First-principles data

PBEsol run on ScInN2 (R-3m) finished: long-wavelength refractive index n∞ averaged over polarisation directions = 3.015, optical anisotropy Δn (ne − no) = -0.087
PBEsol run on Ag2BeSiS4 (I-4) finished: long-wavelength refractive index n∞ averaged over polarisation directions = 2.614, optical anisotropy Δn (ne − no) = -0.102
PBEsol run on Cs2ZnO2 (I4/mmm) finished: long-wavelength refractive index n∞ averaged over polarisation directions = 1.793, optical anisotropy Δn (ne − no) = 0.130
PBEsol run on Ba3STe2 (P-3m1) finished: long-wavelength refractive index n∞ averaged over polarisation directions = 2.446
PBEsol run on CuSr2O2Cl (R-3m) finished: long-wavelength refractive index n∞ averaged over polarisation directions = 1.937, optical anisotropy Δn (ne − no) = -0.091
PBEsol run on AgMgKTe2 (I-4m2) finished: long-wavelength refractive index n∞ averaged over polarisation directions = 2.553
PBEsol run on Li2AlO2F (P-3m1) finished: long-wavelength refractive index n∞ averaged over polarisation directions = 1.659, optical anisotropy Δn (ne − no) = -0.061
r²SCAN run on LuAcO3 (Cm) finished: long-wavelength refractive index n∞ averaged over polarisation directions = 2.057
PBEsol run on Cu3RbSe2 (P-3m1) finished: long-wavelength refractive index n∞ averaged over polarisation directions = 2.453
r2SCAN+D4 run on Zn3LiTlO4 (Cm), lattice fixed to that of TlLiCd3O4 finished: long-wavelength refractive index n∞ averaged over polarisation directions = 2.169
PBEsol run on ZnMg6O7 (R-3m) finished: long-wavelength refractive index n∞ averaged over polarisation directions = 1.843, optical anisotropy Δn (ne − no) = -0.013
PBEsol run on AlAuS2 (R-3m) finished: long-wavelength refractive index n∞ averaged over polarisation directions = 2.852